According to r2SCAN on HSE06 geometries, a hydrogen–vacancy defect pair (H_i–Va_Ge) in diamond-cubic Ge (at the measured lattice, charge -2, spin 1/2, about Cs symmetry, nucleus: Ge with 4 Ge at 2.45 to 2.46 Å, 4.31 Å from the atom with the most spin, mean of 2 alike) (remark: probably depends on the cell's size; sensitive to the k-mesh; the isotropic part lacks core polarization) has a ⁷³Ge Fermi contact hyperfine interaction of -4.30 MHz and a ⁷³Ge anisotropic hf coupling A_aniso (A∥ = A_iso + 2A_aniso) of -1.06 MHz.